Calculated properties

orthorhombic LaIr<sub>2</sub>SnSb (lanthanum iridium tin antimonide) (Cmme), In dopant on a Sn site, 1 out of 6; PET-OMAD-S (machine-learned potential); substitution energy: 0.30 eV
rhombohedral ordered Ba<sub>0.5</sub>Sr<sub>0.5</sub>SeO<sub>3</sub> (R-3), neutral Se interstitial, 30-atom supercell, elemental reference states; HSE06 hybrid DFT; defect formation enthalpy ΔH<sub>f</sub>: 1.81 eV
monoclinic ditungsten trinitride (W<sub>2</sub>N<sub>3</sub>) (Cm), neutral N vacancy (site 2 of 4), 30-atom host supercell; HSEsol; DOS within ~0.4 eV of E<sub>F</sub>: 0.136 states/eV per atom
monoclinic intermetallic Ag<sub>3</sub>PdAu<sub>2</sub>Sn<sub>8</sub> (Pm); HSE06 hybrid DFT (remark: doubtful: it includes the strain energy of another functional's geometry); mixing energy relative to Pd<sub>2</sub>AuSn<sub>4</sub> and Ag<sub>2</sub>AuSn<sub>4</sub> in the R-3m structure: 8.783 meV/atom
CoPS (P21/c), (110) surface, 11.3 Å film; HSE06 hybrid DFT; calculated minimum vertical band gap: 0.625 eV
rhombohedral CaIn<sub>2</sub>PbCl<sub>6</sub> (calcium indium lead chloride) (R3), neutral In interstitial, 30-atom supercell, elemental reference states; AM05 (remark: doubtful: it includes the strain energy of another functional's geometry); defect formation enthalpy ΔH<sub>f</sub>: 1.49 eV
rhombohedral Ga<sub>4</sub>ZnAs<sub>4</sub>S (R3m), (11-20) surface, 4.0 Å thick film; DFT (PBEsol); CBM depth below vacuum: 3.71 eV
monoclinic Bi<sub>2</sub>Sr<sub>4</sub>Rb<sub>2</sub>O<sub>9</sub>F (Cm), distant dopant pair; r2SCAN+D4 (remark: doubtful: the cells may differ in a second way, such as a distortion that only some of them made, so their differences needn't come from the stated change); pair interaction energy (negative = attractive): -1.688 eV
monoclinic Sn<sub>4</sub>S<sub>2</sub>OSe<sub>3</sub>Te<sub>2</sub> (Pm); rev-vdW-DF2; DOS within ~0.4 eV of E<sub>F</sub>: 0.307 states/eV per atom
Pt4Cu3 (I4/mmm); TM; calculated band gap: 0.00 eV
tetragonal Na<sub>2</sub>NiH<sub>4</sub> (sodium nickel hydride) (I4/mmm), Zn dopant on a Ni site, 1 out of 9; PET-OMat-S (machine-learned potential); substitution energy: 0.88 eV
tetragonal CdLiPSe<sub>4</sub> (I-4); MGGAC; calculated band gap: 2.73 eV